DFT results

compound; symmetry; case; method; remark; result
Si (silicon); -; substitutional Te atom (Te_Si), charge +1, 1 unpaired electron, no free-carrier scattering, 1e20 defects/cm³; HSE06 (partly with r2SCAN force constants) + T-matrix and Boltzmann transport; "the same calculation in r2SCAN missed its lab check on dopants that give free carriers; leaves out scattering by the defect's spin or reorientation; from a small supercell, whose images affect the defect strongly"; "κ_L (300 K, defect mass perturbation only) 76.8 W m-1 K-1; κ_L (300 K, defect IFC perturbation only) 98.3 W m-1 K-1"
BN (boron nitride); F-43m, No. 216; F interstitial defect (F_i), charge -1, no free-carrier scattering; HSE06 (partly with r2SCAN force constants) + T-matrix and Boltzmann transport; "the same calculation in r2SCAN missed its lab check on dopants that give free carriers; the defect's scattering is probably a little low"; "lattice thermal conductivity κ_L (300 K, 1e17 defects/cm³) 903 W m-1 K-1; phonon thermal conductivity at 300 K and a defect density of 1 × 10¹⁸ cm⁻³ 882 W m-1 K-1; 300 K lattice thermal conductivity at a defect density of 1E19 cm-3 741 W m-1 K-1; lattice thermal conductivity at 300 K for a defect concentration of 1 × 10²⁰ cm⁻³ 383 W m-1 K-1; κ_lat(300 K) at a defect concentration of 1×10²¹ cm⁻³ 145 W m-1 K-1"
beta-silicon nitride; -; P atom occupying a N lattice site (P_N), 6h N site, charge +1, 1 unpaired electron, no free-carrier scattering, 1e20 defects/cm³, averaged over directions; PBEsol (partly with r2SCAN force constants) + T-matrix and Boltzmann transport; "the same calculation in r2SCAN missed its lab check on dopants that give free carriers; leaves out scattering by the defect's spin or reorientation; this method makes the pure crystal's conductivity far too high; rough, as an atom is too loosely held to be harmonic"; κ_L (300 K, defect mass perturbation only) 135 W m-1 K-1
4H-silicon carbide; -; B atom occupying a C lattice site (B_C), 4H polytype, quasi-cubic (k) C site, neutral, 1 unpaired electron, 1e20 defects/cm³, averaged over directions; HSE06 (partly with r2SCAN force constants) + T-matrix and Boltzmann transport; "the same calculation in r2SCAN missed its lab check; leaves out scattering by the defect's spin or reorientation; rough, as its electronic state depends on the k-points; the force constants are rough"; "κ_L (300 K, boundary MFP 20 nm) 25.7 W m-1 K-1; κ_L (300 K, boundary MFP 100 nm) 53.9 W m-1 K-1; κ_L (300 K, boundary MFP 1000 nm) 91.1 W m-1 K-1"
ZnInGaO4 (indium gallium zinc oxide); R3m, No. 160; Li atom occupying a Ga lattice site (Li_Ga), ordered model, charge -2, no free-carrier scattering, 1e20 defects/cm³, averaged over directions; PBEsol (partly with r2SCAN force constants) + T-matrix and Boltzmann transport; "the same calculation in r2SCAN missed its lab check on dopants that give free carriers; the defect's scattering is probably a little low; the real, disordered material conducts heat much less well"; κ_L (300 K, defect IFC perturbation only) 19.2 W m-1 K-1
AlN (aluminum nitride); -; Fe atom occupying an Al lattice site (Fe_Al), neutral, 5 unpaired electrons, 1e20 defects/cm³, averaged over directions; r2SCAN + T-matrix and Boltzmann transport; "this method missed its lab check; leaves out scattering by the defect's spin or reorientation"; "κ_L (300 K, boundary MFP 20 nm) 30.6 W m-1 K-1; κ_L (300 K, boundary MFP 100 nm) 66.9 W m-1 K-1; κ_L (300 K, boundary MFP 1000 nm) 121 W m-1 K-1"
C (carbon); Fd-3m, No. 227; substitutional W atom (W_C), charge +1, 1 unpaired electron, no free-carrier scattering, 1e20 defects/cm³; HSE06 (partly with r2SCAN force constants) + T-matrix and Boltzmann transport; "the same calculation in r2SCAN missed its lab check on dopants that give free carriers; leaves out scattering by the defect's spin or reorientation; rough, as its electronic state depends on the k-points; the force constants are rough"; "κ_L (300 K, defect mass perturbation only) 524 W m-1 K-1; κ_L (300 K, defect IFC perturbation only) 513 W m-1 K-1"
zinc-blende GeSi; -; Ni interstitial defect (Ni_i), ordered model, neutral, 1e20 defects/cm³; PBEsol (partly with r2SCAN force constants) + T-matrix and Boltzmann transport; "the same calculation in r2SCAN missed its lab check; the real, disordered material conducts heat much less well; rough, as an atom is too loosely held to be harmonic"; κ_L (300 K, massless defect, IFC perturbation only) 69.0 W m-1 K-1
GaAs (gallium arsenide); -; Gd atom occupying a Ga lattice site (Gd_Ga), neutral; r2SCAN + T-matrix and Boltzmann transport; this method missed its lab check; "lattice thermal conductivity κ_L (300 K, 1e17 defects/cm³) 42.3 W m-1 K-1; phonon thermal conductivity at 300 K and a defect density of 1 × 10¹⁸ cm⁻³ 40.5 W m-1 K-1; 300 K lattice thermal conductivity at a defect density of 1E19 cm-3 33.4 W m-1 K-1; lattice thermal conductivity at 300 K for a defect concentration of 1 × 10²⁰ cm⁻³ 19.3 W m-1 K-1; κ_lat(300 K) at a defect concentration of 1×10²¹ cm⁻³ 7.64 W m-1 K-1"
α-Ga2O3; R-3c; Ge on Ga's site, charge +1, no free-carrier scattering, averaged over directions; r2SCAN + T-matrix and Boltzmann transport; "this method missed its lab check on dopants that give free carriers; the defect's scattering is probably a little low"; "lattice thermal conductivity κ_L (300 K, 1e17 defects/cm³) 16.3 W m-1 K-1; phonon thermal conductivity at 300 K and a defect density of 1 × 10¹⁸ cm⁻³ 16.3 W m-1 K-1; 300 K lattice thermal conductivity at a defect density of 1E19 cm-3 16.3 W m-1 K-1; lattice thermal conductivity at 300 K for a defect concentration of 1 × 10²⁰ cm⁻³ 16.1 W m-1 K-1; κ_lat(300 K) at a defect concentration of 1×10²¹ cm⁻³ 14.3 W m-1 K-1"
ZnO (zinc oxide); -; Zr atom occupying a Zn lattice site (Zr_Zn), charge +2, no free-carrier scattering, 1e20 defects/cm³, averaged over directions; PBEsol (partly with r2SCAN force constants) + T-matrix and Boltzmann transport; "the same calculation in r2SCAN missed its lab check on dopants that give free carriers; the defect's scattering is probably a little low; the change in the bonds probably reaches beyond the atoms calculated"; κ_L (300 K, defect IFC perturbation only) 30.3 W m-1 K-1
MgO (magnesium oxide); -; Er atom occupying a Mg lattice site (Er_Mg), charge +1, no free-carrier scattering, 1e20 defects/cm³; PBEsol (partly with r2SCAN force constants) + T-matrix and Boltzmann transport; the same calculation in r2SCAN missed its lab check on dopants that give free carriers; κ_L (300 K, defect mass perturbation only) 42.6 W m-1 K-1